DFT results

crystal  system  method  remark  result
Si nitride Si-N bond cleavage by H2F3⁻ (Si(NH2)3-NHSiH3 cluster, aqueous phase)  3 further explicit waters, etchant at 1 mol/L, associative path  ωB97M-V/C-PCM//B3LYP-D4  this method missed its lab check  ΔG(separated reactants → reactant complex) at 25 °C 12.2 kJ/mol; Gibbs free energy of the first transition state (Si-F bond formation) relative to the separated reactants at 25 °C 33.7 kJ/mol; Gibbs energy change from the separated reactants to the first intermediate (adduct) at 25 °C -29.5 kJ/mol; G(TS2, 2 H transfers) − G(separated reactants) at 25 °C 11.9 kJ/mol; G(INT2, adduct) − G(separated reactants) at 25 °C -11.1 kJ/mol; ΔG(TS3, Si–N cleavage) vs. separated reactants at 25 °C 14.7 kJ/mol
the aqueous cleavage of the Si-Si bond of Si(SiH3)2(OH)-SiH3 (a cluster model of silicon) by water  no further explicit waters, etchant at 1 mol/L, direct path with no adduct  PBE0-D3(BJ)/SMD//B3LYP-D4  this method missed its lab check; a structure keeps a stray imaginary mode  ΔG(separated reactants → reactant complex) at 25 °C 4.9 kJ/mol
H3PO4-induced splitting of the Si–N bond in a water-solvated silicon nitride cluster (Si(NHSiH3)(NH2)2-NH2)  3 further explicit waters, etchant at 1 mol/L, associative path  r²SCAN-D4/SMD//B3LYP-D4  this method missed its lab check  ΔG(separated reactants → reactant complex) at 25 °C -21.7 kJ/mol; Gibbs free energy of the first transition state (Si-O bond formation) relative to the separated reactants at 25 °C -0.4 kJ/mol; Gibbs energy change from the separated reactants to the first intermediate (adduct) at 25 °C -26.2 kJ/mol; G(INT2, adduct) − G(separated reactants) at 25 °C -75.6 kJ/mol; relative Gibbs energy of the third transition state (hydrogen transfer, 25 °C, separated reactants = 0) -66.7 kJ/mol; ΔG(separated reactants → adduct IM3) at 25 °C -68.1 kJ/mol
the aqueous cleavage of the Si-N bond of Si(OH)3-NH2 (a cluster model of silicon nitride) by acid hydrolysis with H3O⁺  6 further explicit waters, etchant at 1 mol/L, associative path  r²SCAN-D4/SMD//B3LYP-D4  this method missed its lab check  ΔG(separated reactants → reactant complex) at 25 °C -20.3 kJ/mol; Gibbs free energy of the first transition state (Si-O bond formation) relative to the separated reactants at 25 °C -0.5 kJ/mol; Gibbs energy change from the separated reactants to the first intermediate (adduct) at 25 °C -21.6 kJ/mol; G(INT2, adduct) − G(separated reactants) at 25 °C -19.9 kJ/mol; ΔG(TS3, Si–N cleavage) vs. separated reactants at 25 °C -0.9 kJ/mol; ΔG of the product complex vs. separated reactants (25 °C) -85.8 kJ/mol
oxidation by aqueous H2O2 of the Si–Si bond in silicon modeled as a SiH2(SiH3)–SiH3 cluster  3 further explicit waters, etchant at 1 mol/L, multistep oxidation  ωB97M-V/SMD//B3LYP-D4  this method missed its lab check  ΔG(separated reactants → reactant complex) at 25 °C 31.2 kJ/mol; ΔG‡(TS1) relative to separated reactants (Si–O formation + 2 H transfers, 25 °C) 111.8 kJ/mol; free energy of the intermediate before bond cleavage with respect to the isolated reactants at 25 °C 110.9 kJ/mol; relative Gibbs energy of TS2 at 25 °C (forming Si-O, breaking Si-Si and O-O, transferring H, separated reactants = 0) 134.6 kJ/mol; ΔG of the product complex vs. separated reactants (25 °C) -462.1 kJ/mol
the aqueous cleavage of the B-O bond of BF2-OSi(OH)3 (a cluster model of borosilicate glass) by water (helped by H3PO4)  3 further explicit waters, etchant at 1 mol/L, associative path  r²SCAN-D4/SMD//B3LYP-D4  this method missed its lab check  ΔG(separated reactants → reactant complex) at 25 °C 3.3 kJ/mol; Gibbs energy change from the separated reactants to the first intermediate (adduct) at 25 °C -30.5 kJ/mol; G(INT2, adduct) − G(separated reactants) at 25 °C -15.7 kJ/mol; ΔG(TS3, B–O cleavage) vs. separated reactants at 25 °C 7.0 kJ/mol; ΔG of the product complex vs. separated reactants (25 °C) -30.6 kJ/mol
splitting of the silicon model compound Si(OH)3-SiH3 at the Si-Si bond by the F⁻ anion in water  no further explicit waters, etchant at 1 mol/L, associative path  ωB97M-V/SMD//B3LYP-D4  this method missed its lab check; with so few waters the separated reactants lie too high, so the etchant seems too reactive  ΔG(separated reactants → reactant complex) at 25 °C -40.9 kJ/mol; Gibbs free energy of the first transition state (Si-F bond formation) relative to the separated reactants at 25 °C -23.4 kJ/mol; Gibbs energy change from the separated reactants to the first intermediate (adduct) at 25 °C -51.0 kJ/mol; G(TS2) − G(separated reactants) for the Si–Si bond-breaking step at 25 °C -42.2 kJ/mol; ΔG(separated reactants → Int2) at 25 °C, with the bond cleaved and a new substituent on the central atom -54.7 kJ/mol; relative Gibbs energy of the third transition state (hydrogen transfer, 25 °C, separated reactants = 0) -53.4 kJ/mol
reaction of HF with VO(OH)2–OVO(OH)2 (model compound for V2O5) that cleaves the V–O linkage in aqueous solution  3 further explicit waters, etchant at 1 mol/L, a path on which the metal first binds the new group  LC-ωPBE-D3(BJ)/SMD//B3LYP-D4  this method missed its lab check; includes the metal's uptake of water; the metal may hold too few waters; forms with a further bridge, which can be much lower, were left out  ΔG(separated reactants → reactant complex) at 25 °C 31.9 kJ/mol; Gibbs free energy of the first transition state (V-F bond formation) relative to the separated reactants at 25 °C 40.0 kJ/mol; relative free energy of the pre-cleavage intermediate carrying a new non-aqua ligand on the metal (25 °C, sum of isolated reactants set to zero) -0.9 kJ/mol; ΔG(isolated reactants → transition state 2) for cleavage of the V–O bond at 25 °C 53.6 kJ/mol; ΔG of the product complex vs. separated reactants (25 °C) 30.9 kJ/mol
Si–O bond cleavage in Si(CH3)3-OSi(CH3)3 via acid hydrolysis with H3O⁺ in water  3 further explicit waters, etchant at 1 mol/L, direct path with no adduct  PBE0-D3(BJ)/SMD//B3LYP-D4  this method missed its lab check; probably too high, as the hydronium must stay beside the bond  ΔG(separated reactants → reactant complex) at 25 °C 24.7 kJ/mol; ΔG of the product complex vs. separated reactants (25 °C) 38.5 kJ/mol
neutral aqueous hydrolysis of GeH2(OH)–SGeH3 (a cluster mimicking GeS2) at the Ge–S bond  3 further explicit waters, in pure water, associative path  ωB97M-V/C-PCM//B3LYP-D4  this method missed its lab check  ΔG(separated reactants → reactant complex) at 25 °C 18.0 kJ/mol; ΔG‡(TS1) relative to separated reactants (Ge–O formation + 3 H transfers, 25 °C) 96.0 kJ/mol; Gibbs free energy change for forming the intermediate adduct from the separated reactants at 25 °C 90.4 kJ/mol; ΔG of the product complex vs. separated reactants (25 °C) 42.7 kJ/mol
reaction of F⁻(aq) with the low-k SiOCH model cluster Si(CH3)2F-OSiH3 that breaks the Si–O bond  3 further explicit waters, etchant at 1 mol/L, associative path  PBE0-D3(BJ)/SMD//B3LYP-D4  this method missed its lab check  ΔG(separated reactants → reactant complex) at 25 °C 40.3 kJ/mol; Gibbs free energy of the first transition state (Si-F bond formation) relative to the separated reactants at 25 °C 57.0 kJ/mol; Gibbs free energy change for forming the intermediate adduct from the separated reactants at 25 °C 45.2 kJ/mol; ΔG(isolated reactants → transition state 2) for cleavage of the Si–O bond at 25 °C 75.2 kJ/mol; ΔG of the product complex vs. separated reactants (25 °C) 56.6 kJ/mol
aqueous oxidation of the Si-H bond of Si(OSiH3)(SiH3)(OH)-H (a cluster model of silicon with oxygen) by peracetic acid  3 further explicit waters, etchant at 1 mol/L, multistep oxidation  ωB97M-V/C-PCM//B3LYP-D4  this method missed its lab check  ΔG(separated reactants → reactant complex) at 25 °C 22.1 kJ/mol; ΔG‡(TS1) relative to separated reactants (Si–O formation + 2 H transfers, 25 °C) 76.6 kJ/mol; Gibbs free energy change for forming the intermediate adduct from the separated reactants at 25 °C 68.5 kJ/mol; Gibbs free energy of TS2 (H–O formation, Si–H and O–O cleavage, H transfer) relative to the separated reactants at 25 °C 101.0 kJ/mol; ΔG of the product complex vs. separated reactants (25 °C) -430.8 kJ/mol
the aqueous cleavage of the Si-Ge bond of SiH2(OH)-Ge(GeH3)3 (a cluster model of SiGe) by HF  3 further explicit waters, etchant at 1 mol/L, associative path  ωB97M-V/C-PCM//B3LYP-D4  this method missed its lab check  ΔG(separated reactants → reactant complex) at 25 °C 31.5 kJ/mol; ΔG‡(TS1) relative to separated reactants (Si–F formation + 2 H transfers, 25 °C) 69.8 kJ/mol; Gibbs energy change from the separated reactants to the first intermediate (adduct) at 25 °C 68.6 kJ/mol; ΔG(separated reactants → Int2) at 25 °C, with the bond cleaved and a new substituent on the central atom 44.3 kJ/mol; relative Gibbs energy of the third transition state (hydrogen transfer, 25 °C, separated reactants = 0) 41.9 kJ/mol; ΔG of the product complex vs. separated reactants (25 °C) -59.0 kJ/mol
the aqueous cleavage of the Ge-Si bond of Ge(SiH3)(OH)2-SiH3 (a cluster model of SiGe) by water (helped by ethylenediamine)  3 further explicit waters, etchant at 1 mol/L, associative path  ωB97M-V/SMD//B3LYP-D4  this method missed its lab check  ΔG(separated reactants → reactant complex) at 25 °C 11.3 kJ/mol; Gibbs energy change from the separated reactants to the first intermediate (adduct) at 25 °C 42.0 kJ/mol; ΔG(isolated reactants → transition state 2) for cleavage of the Ge–Si bond at 25 °C 93.7 kJ/mol; ΔG(separated reactants → Int2) at 25 °C, with the bond cleaved and a new substituent on the central atom 87.1 kJ/mol; relative Gibbs energy of the third transition state (hydrogen transfer, 25 °C, separated reactants = 0) 93.5 kJ/mol; ΔG of the product complex vs. separated reactants (25 °C) -12.1 kJ/mol
aqueous cleavage of the Ga-O bond of Ga(OH)2(H2O)-OIn(OH)2(H2O) (a cluster model of an oxide of In, Ga, Zn or Sn, such as IGZO or ITO) by oxalic acid  3 further explicit waters, etchant at 1 mol/L, a path on which the metal first binds the new group  LC-ωPBE-D3(BJ)/SMD//B3LYP-D4  this method missed its lab check; includes the metal's uptake of water; the metal may hold too few waters; forms with a further bridge, which can be much lower, were left out  ΔG(separated reactants → reactant complex) at 25 °C -13.0 kJ/mol; Gibbs free energy of the first transition state (Ga-O bond formation) relative to the separated reactants at 25 °C 31.1 kJ/mol; ΔG(INT1) at 25 °C relative to separated reactants (scissile bond intact, incoming non-water ligand coordinated to the metal) -46.4 kJ/mol; G(TS2, 2 H transfers) − G(separated reactants) at 25 °C -16.2 kJ/mol; Gibbs free energy of the second intermediate (bond intact, new non-water ligand on the metal) relative to the separated reactants at 25 °C -12.3 kJ/mol; ΔG(TS3, Ga–O cleavage) vs. separated reactants at 25 °C -3.2 kJ/mol
Si-N bond breaking by H2O (H3PO4-assisted, aqueous, Si3N4 cluster model Si(NH2)2(OH)-NH2)  3 further explicit waters, etchant at 1 mol/L, associative path  LC-ωPBE-D3(BJ)/SMD//B3LYP-D4  this method missed its lab check  ΔG(separated reactants → reactant complex) at 25 °C -17.7 kJ/mol; Gibbs free energy of the first transition state (Si-O bond formation) relative to the separated reactants at 25 °C 4.1 kJ/mol; Gibbs energy change from the separated reactants to the first intermediate (adduct) at 25 °C -18.0 kJ/mol; G(INT2, adduct) − G(separated reactants) at 25 °C -77.0 kJ/mol; ΔG(TS3, Si–N cleavage) vs. separated reactants at 25 °C -37.4 kJ/mol; ΔG of the product complex vs. separated reactants (25 °C) -121.6 kJ/mol
HF2⁻-mediated Y–O bond scission in the Y2O3 model cluster YF2(H2O)-OY(OH)2(H2O) in water  3 further explicit waters, etchant at 1 mol/L, a path on which the metal first binds the new group  r²SCAN-D4/SMD//B3LYP-D4  this method missed its lab check; includes the metal's uptake of water; the metal may hold too few waters; forms with a further bridge, which can be much lower, were left out  ΔG(separated reactants → reactant complex) at 25 °C -95.2 kJ/mol; Gibbs free energy of the first transition state (Y-F bond formation) relative to the separated reactants at 25 °C -70.8 kJ/mol; ΔG(INT1) at 25 °C relative to separated reactants (scissile bond intact, incoming non-water ligand coordinated to the metal) -127.7 kJ/mol; free energy of the second transition state (formation of the Y–F bond) relative to the isolated reactants at 25 °C -94.2 kJ/mol; Gibbs free energy of the second intermediate (bond intact, new non-water ligand on the metal) relative to the separated reactants at 25 °C -138.7 kJ/mol; ΔG of the product complex vs. separated reactants (25 °C) -102.9 kJ/mol
aqueous cleavage of the Si-O bond of Si(CH3)2-O in the ring Si(CH3)2O(SiH2O)2 (a cluster model of a low-k organosilicate) by water (helped by H3PO4)  3 further explicit waters, etchant at 1 mol/L, direct path with no adduct  PBE0-D3(BJ)/SMD//B3LYP-D4  this method missed its lab check  ΔG(separated reactants → reactant complex) at 25 °C 20.5 kJ/mol; activation free energy with respect to the isolated reactants at 25 °C (Si–O scission with new Si–O bond formation and 2 H transfers) 93.1 kJ/mol; ΔG of the product complex vs. separated reactants (25 °C) 13.8 kJ/mol
aqueous cleavage of the B-O bond of [B(OH)F2-OSiH3]⁻ (a cluster model of borosilicate glass) by acid hydrolysis with H3O⁺  3 further explicit waters, etchant at 1 mol/L, dissociative path  ωB97M-V/C-PCM//B3LYP-D4  this method missed its lab check  ΔG(separated reactants → reactant complex) at 25 °C -9.4 kJ/mol; Gibbs energy of the first transition state relative to the separated reactants (B-O breaks, 25 °C) 35.1 kJ/mol; relative Gibbs free energy of the intermediate at 25 °C (bond broken and not replaced, separated reactants = 0) 30.3 kJ/mol; ΔG of the product complex vs. separated reactants (25 °C) 2.8 kJ/mol
the aqueous cleavage of the Si-C bond of Si(OH)3-C2H5 (a cluster model of a low-k film, as made or after a plasma) by HF  3 further explicit waters, etchant at 1 mol/L, associative path  r²SCAN-D4/SMD//B3LYP-D4  this method missed its lab check  ΔG(separated reactants → reactant complex) at 25 °C 16.3 kJ/mol; Gibbs free energy of the first transition state (Si-F bond formation and H transfer) relative to the separated reactants at 25 °C 68.3 kJ/mol; Gibbs free energy change for forming the intermediate adduct from the separated reactants at 25 °C 58.1 kJ/mol; G(TS2) − ΣG(isolated reactants) for Si–C bond breaking with H transfer at 25 °C 146.9 kJ/mol; ΔG of the product complex vs. separated reactants (25 °C) -103.3 kJ/mol
HF2⁻-mediated Si–O bond scission in the SiO2 model cluster Si(OH)F2-OSiH3 in water  2 further explicit waters, etchant at 1 mol/L, associative path  DLPNO-CCSD(T)/CBS//B3LYP-D4 plus ωB97M-V/SMD solvation  this method missed its lab check  ΔG(separated reactants → reactant complex) at 25 °C 13.1 kJ/mol; Gibbs free energy of the first transition state (Si-F bond formation) relative to the separated reactants at 25 °C 21.6 kJ/mol; Gibbs energy change from the separated reactants to the first intermediate (adduct) at 25 °C -4.4 kJ/mol; relative Gibbs energy of TS2 at 25 °C (forming Si–F bond, 3 H transfers, separated reactants = 0) 40.5 kJ/mol; G(INT2, adduct) − G(separated reactants) at 25 °C -19.7 kJ/mol; free energy at 25 °C of the third activated complex (3 hydrogen transfers) with the separated reactants taken as zero 27.6 kJ/mol
aqueous cleavage of the Si-H bond of Si(SiH3)(PH2)(OH)-H (a cluster model of silicon with phosphorus) by HF2⁻  3 further explicit waters, etchant at 1 mol/L, associative path  LC-ωPBE-D3(BJ)/SMD//B3LYP-D4  this method missed its lab check  ΔG(separated reactants → reactant complex) at 25 °C 26.3 kJ/mol; Gibbs free energy of the first transition state (Si-F bond formation) relative to the separated reactants at 25 °C 58.5 kJ/mol; Gibbs free energy change for forming the intermediate adduct from the separated reactants at 25 °C 37.7 kJ/mol; Gibbs energy change from the separated reactants to transition state 2 (Si–H bond scission accompanied by hydrogen transfer) at 25 °C 65.1 kJ/mol; ΔG of the product complex vs. separated reactants (25 °C) -70.3 kJ/mol
breaking of the silicon-silicon bond in SiH(SiH3)(OH)-SiH3 (a molecular model of silicon) by liquid water  3 further explicit waters, in pure water, associative path  PBE0-D3(BJ)/SMD//B3LYP-D4  this method missed its lab check  ΔG(separated reactants → reactant complex) at 25 °C 9.3 kJ/mol; Gibbs energy change from the separated reactants to the first intermediate (adduct) at 25 °C 89.2 kJ/mol; G(TS2) − G(separated reactants) for the Si–Si bond-breaking step at 25 °C 100.6 kJ/mol; ΔG(separated reactants → Int2) at 25 °C, with the bond cleaved and a new substituent on the central atom 80.6 kJ/mol; relative Gibbs energy of the third transition state (hydrogen transfer, 25 °C, separated reactants = 0) 84.6 kJ/mol; ΔG of the product complex vs. separated reactants (25 °C) -65.5 kJ/mol
Si-O scission by HF(aq) in Si(OH)3-OAl(OH)2(H2O) (Al silicate cluster)  3 further explicit waters, etchant at 1 mol/L, associative path  ωB97M-V/SMD//B3LYP-D4  this method missed its lab check; includes the metal's uptake of water; the metal may hold too few waters; forms with a further bridge, which can be much lower, were left out  ΔG(separated reactants → reactant complex) at 25 °C -16.1 kJ/mol; ΔG‡(TS1) relative to separated reactants (Si–F formation + 2 H transfers, 25 °C) 42.1 kJ/mol; Gibbs energy change from the separated reactants to the first intermediate (adduct) at 25 °C 32.3 kJ/mol; G(INT2, adduct) − G(separated reactants) at 25 °C 10.1 kJ/mol; relative Gibbs energy of the third transition state (hydrogen transfer, 25 °C, separated reactants = 0) 28.0 kJ/mol; ΔG(separated reactants → adduct IM3) at 25 °C 22.5 kJ/mol
H3PO4-mediated hydrolytic Ge–Ge scission of GeH2(GeH3)-GeH3, a cluster model for germanium, in water  3 further explicit waters, etchant at 1 mol/L, direct path with no adduct  r²SCAN-D4/SMD//B3LYP-D4  this method missed its lab check  ΔG(separated reactants → reactant complex) at 25 °C 25.3 kJ/mol; Gibbs free energy of the first transition state (Ge-O bond formation and Ge-Ge bond cleavage) relative to the separated reactants at 25 °C 177.0 kJ/mol; Gibbs energy with respect to the infinitely separated reactants of the intermediate with the bond cleaved and a new group attached to the centre at 25 °C 154.7 kJ/mol; ΔG of the product complex vs. separated reactants (25 °C) 47.9 kJ/mol
aqueous cleavage of the Si-O bond of Si(OH)-O at a corner of the cage Si4O6, whose other corners bear H (a cluster model of SiO2) by acid hydrolysis with H3O⁺  3 further explicit waters, etchant at 1 mol/L, associative path  r²SCAN-D4/SMD//B3LYP-D4  this method missed its lab check; probably too high, as the hydronium must stay beside the bond  ΔG(separated reactants → reactant complex) at 25 °C 28.3 kJ/mol; Gibbs free energy of the first transition state (Si-O bond formation) relative to the separated reactants at 25 °C 66.5 kJ/mol; Gibbs free energy change for forming the intermediate adduct from the separated reactants at 25 °C 54.0 kJ/mol; relative Gibbs energy of TS2 at 25 °C (Si-O cleavage and 2 H transfers, separated reactants set to zero) 60.9 kJ/mol; ΔG of the product complex vs. separated reactants (25 °C) -32.7 kJ/mol
the aqueous cleavage of the Sc-O bond of ScF2(H2O)-OSc(OH)2(H2O) (a cluster model of Sc2O3) by HF with H3O⁺  3 further explicit waters, etchant at 1 mol/L, its parts already together, a path on which the metal first binds the new group  PBE0-D3(BJ)/SMD//B3LYP-D4  this method missed its lab check; includes the metal's uptake of water; the metal may hold too few waters; forms with a further bridge, which can be much lower, were left out  ΔG(separated reactants → reactant complex) at 25 °C -126.2 kJ/mol; Gibbs free energy of the first transition state (Sc-F bond formation) relative to the separated reactants at 25 °C -113.2 kJ/mol; relative free energy of the pre-cleavage intermediate carrying a new non-aqua ligand on the metal (25 °C, sum of isolated reactants set to zero) -162.0 kJ/mol; ΔG(isolated reactants → transition state 2) for cleavage of the Sc–O bond at 25 °C -123.1 kJ/mol; ΔG of the product complex vs. separated reactants (25 °C) -139.4 kJ/mol
Si–Si scission by HCl(aq) in SiH3-SiH3 (Si cluster model)  3 further explicit waters, etchant at 1 mol/L, its parts already together, direct path with no adduct  ωB97M-V/SMD//B3LYP-D4  this method missed its lab check  ΔG(separated reactants → reactant complex) at 25 °C 27.9 kJ/mol; Gibbs energy of the transition state relative to the separated reactants (Si-Cl forms, Si-Si breaks and H transfer, 25 °C) 131.4 kJ/mol
the aqueous cleavage of the Si-O bond of Si(OH)-O at a bridgehead of the cage Si(OSiH2O)3SiH (a cluster model of SiO2) by HF2⁻  3 further explicit waters, etchant at 1 mol/L, associative path  PBE0-D3(BJ)/SMD//B3LYP-D4  this method missed its lab check  ΔG(separated reactants → reactant complex) at 25 °C 18.1 kJ/mol; Gibbs free energy of the first transition state (Si-F bond formation) relative to the separated reactants at 25 °C 51.3 kJ/mol; Gibbs free energy change for forming the intermediate adduct from the separated reactants at 25 °C 36.2 kJ/mol; ΔG‡ of the second TS (Si–O scission with H transfer, 25 °C) measured from the separated reactants 44.5 kJ/mol; ΔG of the product complex vs. separated reactants (25 °C) 7.8 kJ/mol
aqueous oxidation of the Si-H bond of Si(OSiH3)3-H (a cluster model of silicon's native oxide) by H2O2 with F⁻  3 further explicit waters, etchant at 1 mol/L, its parts already together, multistep oxidation  r²SCAN-D4/SMD//B3LYP-D4  this method missed its lab check  ΔG(separated reactants → reactant complex) at 25 °C 29.6 kJ/mol; Gibbs free energy of the first transition state (Si-O bond formation and H transfer) relative to the separated reactants at 25 °C 51.2 kJ/mol; Gibbs free energy change for forming the intermediate adduct from the separated reactants at 25 °C 42.3 kJ/mol; Gibbs energy of the second transition state relative to the separated reactants (H-O forms, Si-H breaks, O-O breaks and 2 H transfers, 25 °C) 52.1 kJ/mol; ΔG of the product complex vs. separated reactants (25 °C) -426.9 kJ/mol
the aqueous oxidation of the Si-Si bond of Si(OH)F2-SiH3 (a cluster model of silicon) by H2O2  3 further explicit waters, etchant at 1 mol/L, multistep oxidation  PBE0-D3(BJ)/SMD//B3LYP-D4  this method missed its lab check  ΔG(separated reactants → reactant complex) at 25 °C 21.3 kJ/mol; Gibbs free energy change for forming the intermediate adduct from the separated reactants at 25 °C 44.5 kJ/mol; relative Gibbs energy of TS2 at 25 °C (forming Si-O, breaking Si-Si and O-O, transferring H, separated reactants = 0) 61.6 kJ/mol; ΔG of the product complex vs. separated reactants (25 °C) -503.5 kJ/mol
OH⁻-mediated Si–O bond scission in the SiO2 model cluster Si(OH)2F-OSi(OH)3 in water  3 further explicit waters, etchant at 1 mol/L, associative path  DLPNO-CCSD(T)/CBS//B3LYP-D4 plus ωB97M-V/SMD solvation  this method missed its lab check  ΔG(separated reactants → reactant complex) at 25 °C -32.8 kJ/mol; Gibbs free energy of the first transition state (Si-O bond formation and H transfer) relative to the separated reactants at 25 °C -0.1 kJ/mol; Gibbs free energy change for forming the intermediate adduct from the separated reactants at 25 °C -38.2 kJ/mol; ΔG(isolated reactants → transition state 2) for cleavage of the Si–O bond at 25 °C 6.0 kJ/mol; ΔG of the product complex vs. separated reactants (25 °C) -16.9 kJ/mol